First-principles data

Formula; Space group; Method; Result
K2O6PtPu; Fm-3m; r²SCAN; "first-neighbor distance r(Pt–O) 2.01 Å; first-neighbor distance r(Pu–O) 2.06 Å; first-neighbor distance r(K–O) 2.88 Å"
Cu2Ga2Zn7; C2/m; r²SCAN; "Zn–Zn nearest-neighbor distance 2.43 Å; first-neighbor distance r(Cu–Zn) 2.50 Å; first-neighbor distance r(Cu–Ga) 2.62 Å"
GePd3Sr; Imma; r²SCAN; "first-neighbor distance r(Pd–Ge) 2.48 Å; first-neighbor distance r(Sr–Pd) 3.12 Å"
C15 CaAl2; Fd-3m; r²SCAN; "Al–Al nearest-neighbor distance 2.82 Å; first-neighbor distance r(Ca–Al) 3.31 Å"
Ag2BiCuF8; P-1; r²SCAN+U; "first-neighbor distance r(Cu–F) 1.88 Å; first-neighbor distance r(Ag–F) 2.21 Å; first-neighbor distance r(Bi–F) 2.30 Å"
Fe3MgP4Ru3; P-6m2; r²SCAN; "first-neighbor distance r(Ru–P) 2.31 Å; first-neighbor distance r(Fe–P) 2.38 Å; first-neighbor distance r(Mg–P) 2.77 Å"
AuMg7; Fm-3m; r²SCAN; "first-neighbor distance r(Mg–Au) 3.08 Å; Mg–Mg nearest-neighbor distance 3.08 Å"
NbCrRu; Amm2; r²SCAN; "Cr–Cr nearest-neighbor distance 2.33 Å; first-neighbor distance r(Cr–Ru) 2.36 Å; first-neighbor distance r(Nb–Ru) 2.80 Å"
Mg2Zn3Ga2; C2/m; r²SCAN; "first-neighbor distance r(Zn–Ga) 2.51 Å; first-neighbor distance r(Mg–Ga) 2.69 Å"
Al3GeSc4; Pmm2; r²SCAN; "first-neighbor distance r(Al–Ge) 2.55 Å; Al–Al nearest-neighbor distance 2.57 Å; first-neighbor distance r(Sc–Ge) 2.85 Å; first-neighbor distance r(Sc–Al) 2.89 Å"
Ca2NbN3; C2/c; r²SCAN; "first-neighbor distance r(Nb–N) 1.85 Å; first-neighbor distance r(Ca–N) 2.38 Å"
AlB2Mn5Ti2; P4/mbm; r²SCAN; "first-neighbor distance r(Mn–B) 2.12 Å; first-neighbor distance r(Mn–Al) 2.53 Å; first-neighbor distance r(Ti–B) 2.56 Å"